formula  system  theory  remark  result
W-for-Ti substitution at the C49-TiSi2(131)//Si(111) interface  1.3×10¹⁴ per cm²  HSE06 hybrid DFT  an idealized interface; the same calculation in r2SCAN failed its lab check  segregation energy (from the interior of C49-TiSi2) -1.26 eV; shift of the electron barrier (doped less clean) -0.03 eV
H in an interstitial site at the interface between NiSi(101) and the Si(111) substrate  1.95×10¹⁴ per cm²  HSE06 hybrid DFT  an idealized interface; the same calculation in r2SCAN failed its lab check  energy relative to the main interface site (as an interstitial, in the interior of Si) 1.81 eV; energy relative to the main interface site (as an interstitial, in the interface) 0.00 eV; energy relative to the main interface site (as an interstitial, in the interior of NiSi) 0.96 eV
orthorhombic In4Te3 (010) on zinc-blende AlSb (110)  -  r²SCAN+rVV10  -  work of separation 0.53 J/m²; shortest distance across 2.63 Å; interface dipole -0.15 eV
1L-In2Se3-oct/1L-WSTe  -  r²SCAN+rVV10 with HSE06 band edges  unreliable, as it has next to no gap; this method failed a lab check: barrier for holes  hole barrier from the lower sheet into the upper 1.157 eV
monoclinic Nb2O5 (100) on hexagonal MoN (11-20)  -  r²SCAN+rVV10  it rests on a soft mode; an idealized interface; this method failed its lab check  inverse interface capacitance with relaxed ions -1.0 m²/F; added equivalent oxide thickness with relaxed ions -0.3 Å
P4/nmm BiOF(001) on R-3m NaHF2(01-12)  -  r²SCAN+rVV10 with HSE06 band edges  -  valence offset (film less substrate) 2.41 eV
rhombohedral BaSnF6 (11-20) contacted by hexagonal WN (0001)  -  r²SCAN+rVV10 with HSE06 band edges  this method failed a lab check: a barrier's change between two metals on one substrate  electron barrier 0.64 eV; hole barrier 7.11 eV
Si(001)/NiSi(001) heterointerface with In atoms occupying Si sites  1.12×10¹⁴ per cm²  r2SCAN meta-GGA  the contact is strongly strained; an idealized interface; this method failed its lab check  energy relative to the main interface site (in place of Si, in the interior of NiSi) 1.00 eV
LuSi on β-Ga2O3(001)  -  r²SCAN with HSE06 band edges  this method failed its lab check  electron barrier -0.14 eV; hole barrier 4.33 eV
tetragonal FeNi (001) on triclinic HfZrO4 (001) [baddeleyite (001)]  -  r²SCAN+rVV10  this method failed a lab check: work of separation  work of separation 1.97 J/m²
chalcopyrite CuInTe2 (103) contacted by hexagonal La (0001)  -  r²SCAN+rVV10 with HSE06 band edges  this method failed a lab check: a barrier's change between two metals on one substrate  electron barrier 0.17 eV; hole barrier 0.66 eV
ScZn/4H-SiC (000-1) stack  -  r²SCAN with HSE06 band edges  this method failed its lab check  electron barrier 1.24 eV; hole barrier 1.90 eV
Se_Si substitutional defect at the Si(110)/C49-TiSi2(021) interface  0.6×10¹⁴ per cm²  r2SCAN meta-GGA  another sort of site lies lower; the contact is strongly strained; an idealized interface; this method failed its lab check  segregation energy (from the interior of Si) -2.19 eV; segregation energy (from the interior of C49-TiSi2) -1.51 eV
Au(111) on BeO(11−20) (wurtzite structure)  -  r²SCAN+rVV10 with HSE06 band edges  -  electron barrier 6.03 eV
GaN/a-Si0.6Mg0.4O0.97N0.42 interface  -  r2SCAN meta-GGA  a learned potential made the glass  insulator density 2.635 g/cm³; insulator's optical permittivity 2.796
Hf2Si/AlAs (001) stack  -  r2SCAN meta-GGA  -  interface energy 0.53 J/m²